Calculated properties

compound & system & theory & remark & nuclear quadrupole coupling constant C_Q of ¹⁷O [MHz] \\
\hline
amorphous InGaZnO4 of low density (5.53 g/cm³) & O atom (bonded to 1 In, 1 Ga and 2 Zn; 2.30 Å from the defect) at an O vacancy (charge +2; the missing O was bonded to 3 Ga and 1 Zn; nearest metals Ga at 2.1 Å, Zn at 2.3 Å, Ga at 2.4 Å, Ga at 2.4 Å and Ga at 3.1 Å) & LAK on r2SCAN geometries & such values missed their lab check; a learned potential made the glass; the sign means little, as η is near 1 & -1.92 \\